r2SCAN meta-GGA run on ordered Sn0.5Si0.5O2 in I-4 finished: CBM effective mass = 0.60 mₑ
DFT (PBE) run on ordered SrHf0.5Ti0.5O3 in Amm2, -1.6% biaxial strain in the (010) plane finished: CBM effective mass = 1.55 mₑ
DFT (PBE) run on ordered Sn0.25Ge0.25Si0.5O2 in Immm, +1.5% shear strain between [001] and [100] finished: CBM effective mass = 0.27 mₑ
DFT (PBEsol) run on alpha-quartz SiO2 in P3221 finished: CBM effective mass = 0.50 mₑ; vs observed: SiO2 (amorphous): electron mass = 0.5 m_e (film, tunnelling effective mass, thermally grown thin oxide, Fowler-Nordheim tunnelling)
r2SCAN meta-GGA run on ZIS in Ama2 finished: CBM effective mass = 0.22 mₑ
DFT-LDA run on ZrSnO4 in Pnc2 finished: CBM effective mass = 0.55 mₑ
DFT (PBE) run on SnHfPb2O6 in Fm-3m finished: CBM effective mass = 0.27 mₑ
PBE+D3 run on Al2Mg3O6 in R3m, -0.8% biaxial strain in the (0001) plane finished: CBM effective mass = 0.36 mₑ
DFT (PBE) run on ordered Hf0.75Zr0.25S2 in P2/m (remark: doubtful) finished: CBM effective mass = 0.56 mₑ
DFT (PBE) run on ordered In0.25Ga0.25Al0.5Sb in Pmm2, at 3 GPa finished: CBM effective mass = 0.12 mₑ
r2SCAN+rVV10 run on PbCdI4 in P3m1 finished: CBM effective mass = 0.52 mₑ
DFT (PBE) run on ordered Sn0.5Si0.5C in P3m1, +2.4% biaxial strain in the (0001) plane finished: CBM effective mass = 0.39 mₑ
r2SCAN meta-GGA run on CrMoO6 in Amm2, +3.6% biaxial strain in the (001) plane finished: CBM effective mass = 1.91 mₑ
DFT (PBEsol) run on CsGeBrI2 in P4/mmm (remark: doubtful: the gap is so narrow that the bands may be inverted) finished: CBM effective mass = 0.06 mₑ
DFT (PBE) run on ordered Cd0.5Zn0.5SnO3 in R3, +1.5% shear strain between [11-20] and [0001] finished: CBM effective mass = 0.16 mₑ
r2SCAN+rVV10 run on BaSrZr2O6 in Amm2 finished: CBM effective mass = 0.54 mₑ